Simulation summary

We ran r2SCAN+rVV10 on PbOs2O2Cl6 (space group Immm) and found that its electron effective mass along the a axis is 0.12 m_e, its effective mass of electrons along the crystallographic c axis is 39 m_e and its electron m* (∥ b) is 48 m_e.